First-principles data

1. Hf$_{4}$SiN$_{3}$ [P6$_{3}$/mmc, No. 194], Fe$_{i}$ center: r2SCAN relaxation volume of one Fe interstitial 8.7 Å³, difference in total cell magnetic moment (with minus without one interstitial Fe atom) 1.16 Bohr magnetons
2. β-Ga2Se3 [Cc], interstitial Fe: r2SCAN relaxation volume of one Fe interstitial 22.6 Å³, difference in total cell magnetic moment (with minus without one interstitial Fe atom) 2.88 Bohr magnetons
3. ordered In$_{0.75}$Al$_{0.25}$N [Cm, No. 8], Fe$_{i}$ center: r2SCAN relaxation volume of one Fe interstitial 20.2 Å³, difference in total cell magnetic moment (with minus without one interstitial Fe atom) 3.04 Bohr magnetons